DFT results

1. Si, complex formed by C on a lattice site and Sn on a lattice site, charge 0, C3v symmetry, local vibrational mode: the highest of 2, 2-fold degenerate: r2SCAN ω_harm 632 cm-1, ω_harm (64-site cell, 1 k-point) 628 cm-1, harmonic vibrational wavenumber after ¹²C → ¹³C isotopic substitution of the defect's C 612 cm-1
2. hydroxylated α-Al2O3(0001) surface with 15.3 bridging OH groups per nm², band of the O-H stretch of weakly hydrogen-bonded OH bonded to two Al (one mode per cell) at the reacting site before the step O-HfCl3* + H2O → O-HfCl2(OH)* + HCl (earlier: HfCl4 binds at O-H and loses Cl as HCl), supercell cross-section 1.4 nm²: PBEsol (remark: such values missed their lab check in r2SCAN+rVV10) harmonic vibrational wavenumber ν̃ 3566 cm-1
3. β-Si3N4(0001) functionalized with NH2 at 6.0/nm² and NH at 6.0/nm², band of the rock of NH2 bonded to Si (one mode per cell) at the reacting site after the step N-HfCl3* + NH3 → N-HfCl2(NH2)* + HCl (earlier: HfCl4 binds at N-H and loses Cl as HCl), supercell cross-section 1.5 nm²: r²SCAN+rVV10 (remark: such values missed their lab check in r2SCAN+rVV10; the product may have lower forms; less sure, as it couples to atoms that were held) harmonic vibrational wavenumber ν̃ 916 cm-1
4. low quartz (SiO2), complex formed by a vacant Si site and a H interstitial defect, charge -3, C1 symmetry, local vibrational mode: the 3rd highest of 3, a bend or wag of H across its bond to O, in a phonon gap: RPBE at r²SCAN's lattice (remark: its lab check passed, but had no case like this; may depend on the cell's size and k-points) ω_harm 1004 cm-1
5. m-HfO2, B interstitial defect, charge -1, C1 symmetry, local vibrational mode: the only one, mainly a stretch of O-B: RPBE at r²SCAN's lattice (remark: its lab check passed, but had no case like this) ω_harm 1058 cm-1
6. AlN(10-10), with one NH2 on each top Al and one H on each top N, band of the rock of CH3 bonded to N (the highest in wavenumber of 3 such; 3 modes per cell) at the reacting site after the step N-H* + Hf(NMe2)4 → N-Hf(NMe2)3* + HNMe2, 0.9 nm² cell: rev-vdW-DF2 (remark: the product may have lower forms) harmonic vibrational frequency (intensity-weighted average) 1221 cm-1
7. GaN (gallium nitride), complex formed by a P-for-N substitution and a H interstitial defect, charge +1, Cs symmetry, local vibrational mode: the highest of 6 found about its light atoms, mainly a stretch of N-H: PBEsol at r²SCAN's lattice (remark: the structure may be metastable in r2SCAN) ω_harm 3156 cm-1
8. otherwise H-covered Ge(001)-2×1, with its top layer of Si, band of the Si-H stretch of SiH bonded to two Ge (one mode per cell) at the reacting site after the step Cl* + H* → HCl(g) (with both atoms from the first of two neighbouring top atoms that aren't dimerised (SiH-Cl and SiH-H); each site atom also has an outer H), 2.6 nm² cell: PBEsol (remark: the product may have lower forms) harmonic vibrational wavenumber ν̃ 2094 cm-1